Simulation summary

TaMoSe4 in Pmma, sheet, 3 layers / r2SCAN+D3(BJ) / work function: 5.6 eV
ZnPt2Rh (11-20) surface in R-3m, thickness t = 9.6 Å / GGA-PBEsol / work function: 4.9 eV
Hg2Yb (11-20) surface in P6/mmm, thickness t = 9.7 Å / HSE / work function: 3.8 eV
IrRuMgGe (110) surface in F-43m, thickness t = 4.3 Å / GGA-PBEsol / work function: 4.2 eV
VO in P4/nmm, (001) surface, 4.5 Å film / GGA-PBEsol / work function: 3.7 eV
BaY2Ag3, (110) film, about 8 Å thick (on the ordered crystal's own axes), with Sr for the outermost Ba / GGA-PBEsol / work function: 3.0 eV
PtAuSn4 in P4/mmm, (101) surface, 7.6 Å film / r²SCAN / work function: 4.2 eV
SnSi3C (010) surface in Imm2, thickness t = 3.8 Å / r2SCAN+SOC / work function: 4.5 eV
IrSrGe3 (100) surface in I4mm, thickness t = 11.1 Å / r²SCAN / work function: 4.0 eV
AlMn4C2As (11-20) surface in P-6m2, thickness t = 7.3 Å / r²SCAN (remark: doubtful) / work function: 4.4 eV
Fe3Mn (0001) surface in P63/mmc, thickness t = 7.8 Å / HSE / work function: 4.7 eV
Ni4Co2Zr, (101)-cut slab, about 11 Å thick, orientation given in the ordered crystal's axes, with platinum in place of the outermost nickel / HSE (remark: doubtful) / work function: 4.8 eV
In2AuNiPd (11-20) surface in P3m1, thickness t = 8.7 Å / SCAN+rVV10 / work function: 4.6 eV
WReSe4, sheet / GGA-PBEsol / work function: 4.3 eV
Ga2CuPdCa (100) surface in I-4m2, thickness t = 6.4 Å / HISS / work function: 3.8 eV
SrAgAl2Si in Imm2, (010) surface, 10.9 Å film / DFT-LDA / work function: 3.8 eV
rocksalt CdO (001) surface, thickness t = 7.1 Å / PBEsol+SOC (remark: doubtful) / work function: 5.0 eV
Sc2ZrNiAu2Al3 in Amm2, (010) surface, 6.2 Å film / HSE / work function: 3.5 eV
Rh3Ti (10-11) surface in P63/mmc, thickness t = 9.5 Å / HSE / work function: 4.4 eV
SnTa4C2P (11-20) surface in P-6m2, thickness t = 4.9 Å / r²SCAN / work function: 3.9 eV
Ru3Mn (100) surface in Pmmn, thickness t = 8.3 Å / r²SCAN (remark: doubtful) / work function: 4.8 eV
Zr4Se3Te5 in Pm, sheet, 1 layer / rev-vdW-DF2 / work function: 5.0 eV
Ga3MgBa (100) surface in I-4m2, thickness t = 11.3 Å / r²SCAN / work function: 3.5 eV
RhPt8Pd2 in C2/m, (100) surface, 6.8 Å film / r2SCAN+SOC / work function: 5.0 eV